Computed values

| crystal | case | method | remark | result |
|---|---|---|---|---|
| amorphous In-Ga-Zn oxide (In:Ga:Zn = 1:1:2) | O atom (bonded to 2 In and 1 Ga; 3.96 Å from the defect) at interstitial H (charge -1; as a hydroxyl; nearest metals Ga at 2.3 Å, Zn at 2.5 Å, Ga at 2.5 Å, Ga at 2.8 Å and Zn at 3.0 Å) | r2SCAN | such values missed their lab check; a learned potential made the glass; metals trap two of the electrons, and in HSE06 such forms are almost never as stable as charge +1; includes a lasting rearrangement of the glass | oxygen-17 quadrupolar coupling C_Q 4.19 MHz; asymmetry parameter η of the electric field gradient tensor 0.38 |
| amorphous In-Ga mixed oxide with a molar In-to-Ga ratio of 3:1 | O atom (bonded to 3 In and 1 Ga; 3.82 Å from the defect) at interstitial H (charge +1; as a hydroxyl; nearest metals Ga at 2.5 Å, In at 2.5 Å, Ga at 2.7 Å, In at 2.7 Å and Ga at 3.0 Å) | LAK on r2SCAN geometries | such values missed their lab check; a learned potential made the glass; includes a lasting rearrangement of the glass | oxygen-17 quadrupolar coupling C_Q -2.82 MHz |
| amorphous In-Ga mixed oxide with a molar In-to-Ga ratio of 2:1 | O atom (bonded to 1 In and 2 Ga; 3.67 Å from the defect) at interstitial H (charge +1; as a hydroxyl; nearest metals Ga at 2.5 Å, In at 2.7 Å, In at 2.8 Å, Ga at 3.1 Å and In at 3.1 Å) | LAK on r2SCAN geometries | such values missed their lab check; a learned potential made the glass; includes a lasting rearrangement of the glass | oxygen-17 quadrupolar coupling C_Q -4.41 MHz |
| amorphous Ga-Zn oxide (Ga:Zn = 2:1) | O atom (bonded to 2 Ga and 1 Zn at 1.84 to 1.96 Å) (the higher in coupling of 2 such), defect-free, quenched sample 8 | r2SCAN | such values missed their lab check; a learned potential made the glass | oxygen-17 quadrupolar coupling C_Q 5.58 MHz; asymmetry parameter η of the electric field gradient tensor 0.25 |
| amorphous Ga-Zn mixed oxide with a molar Ga-to-Zn ratio of 1:1 | O atom (bonded to 1 Ga and 3 Zn; 2.97 Å from the defect) at an O vacancy holding two H (charge +2; as one H on metal and a hydroxyl; the missing O was bonded to 2 Ga and 1 Zn; nearest metals Ga at 1.8 Å, Zn at 2.2 Å, Ga at 2.9 Å, Zn at 3.1 Å and Ga at 3.2 Å) | HSE06 on r2SCAN geometries | such values missed their lab check; a learned potential made the glass; the sign means little, as η is near 1 | oxygen-17 quadrupolar coupling C_Q 2.84 MHz |
| amorphous oxide with a metal composition of In:Ga:Zn = 3:2:1 | O atom (bonded to 4 In; 3.36 Å from the defect) at an O vacancy holding one H (charge -1; as H on metal; the missing O was bonded to 3 In; nearest metals In at 1.9 Å, In at 2.0 Å, In at 2.4 Å, In at 3.0 Å and Ga at 3.5 Å) | HSE06 on r2SCAN geometries | such values missed their lab check; a learned potential made the glass; metals trap two of the electrons, and in HSE06 such forms are almost never as stable as charge +1 | oxygen-17 quadrupolar coupling C_Q -2.19 MHz |
| amorphous Ga-Zn oxide (Ga:Zn = 5:1) | O atom (bonded to 2 Ga; to 2 Ga and 1 Zn without the defect; 1.55 Å from the defect) at interstitial H (charge +1; as a hydroxyl; nearest metals Ga at 2.3 Å, Ga at 2.5 Å, Zn at 2.6 Å, Ga at 2.6 Å and Zn at 3.1 Å) | HSE06 on r2SCAN geometries | such values missed their lab check; a learned potential made the glass | oxygen-17 quadrupolar coupling C_Q -5.78 MHz |
| amorphous In-Ga mixed oxide with a molar In-to-Ga ratio of 1:1 | O atom (bonded to 2 In and 1 Ga at 1.79 to 2.17 Å), quenched structure 7, no defects | HSE06 on r2SCAN geometries | such values missed their lab check; a learned potential made the glass | oxygen-17 quadrupolar coupling C_Q 5.69 MHz |